dried amorphous SiO2, with strained, exposed Si and 1.4 free OH per nm², reacted SiPh(OMe)3 (split into C8H11O2Si (on O) and CH3O (on Si)), coverage 0.69 per nm²
functional: r2SCAN on r2SCAN+rVV10 geometries
remark: one small patch, and a learned potential made the glass; the surface is metastable, as it has a lower form; other products may be lower
adsorbate-induced vacuum level shift relative to the adsorbate-free surface: 0.25 eV